Compound & Space group & System & Theory & Remark & Result \\
\hline
SnHg$_3$S$_4$ & I$\bar{4}$2m & In-on-Sn substitution, 1 out of 4 & r²SCAN+SOC & - & theoretical widest gap near the Fermi level 0.297 eV; theoretical gap between filled and empty levels 0.000 eV \\
Ba$_2$SrCa & R3m & (11$\bar{2}$0) facet, t$_{film}$ = 8.3 Å & r²SCAN+SOC & doubtful: the cells may differ in a second way, such as a distortion that only some of them made, so their differences needn't come from the stated change & density of states within about 0.2 eV of the Fermi level 1.469 states/eV per atom \\
Hf3PdNi2Al3 & P-62m & Co substituting for Ni, 16.7% Co & HSE06 hybrid DFT & - & density of states within about 0.4 eV of the Fermi level 0.275 states/eV per atom \\
WAlO$_4$ & C2/m & P-on-O substitution (site 3 of 3), 1 out of 24 & r2SCAN meta-GGA & - & net spin moment of the cell 1 μB; largest spin moment on one atom 0.295 μB \\
4Hb-TaSe2 & P63/mmc & - & HSE03 & - & density of states within about 0.4 eV of the Fermi level 0.479 states/eV per atom \\
Sn$_2$GeSi$_3$C$_2$ & Pmm2 & - & r2SCAN meta-GGA & - & density of states within about 0.4 eV of the Fermi level 0.236 states/eV per atom; energy of mixing from Ge3Si3C2 and Sn3Si3C2 in the Pmm2 structure 76.97 meV/atom \\
Cs$_4$O$_5$At & I4 & neutral O self-interstitial, 30-atom supercell, referenced to the pure elements & DFT-LDA & doubtful: it includes the strain energy of another functional's geometry & formation energy 2.0 eV \\
CsLi$_2$BaBr$_5$ & P4/mmm & - & DFT (PBEsol) & - & lattice constant a 5.238 Å; lattice constant c 10.02 Å \\
HfCu$_2$ & P6/mmm & (10$\bar{1}$1) facet, t$_{film}$ = 6.7 Å & DFT (PBEsol) & - & work function 4.1 eV \\
Mg$_2$Ir$_2$Si & P4/mbm & (100) facet, t$_{film}$ = 6.1 Å & r²SCAN+SOC & - & surface energy 1.9 J/m² \\
α-ruthenium(III) iodide & R$\bar{3}$ & 2D sheet, 3-layer & rVV10 & - & density of states within about 0.2 eV of the Fermi level 1.188 states/eV per atom \\
PdNi$_5$ & P$\bar{6}$m2 & (11$\bar{2}$0) facet, t$_{film}$ = 7.6 Å & HSE06 hybrid DFT & - & net magnetic moment 0.8 μB per atom \\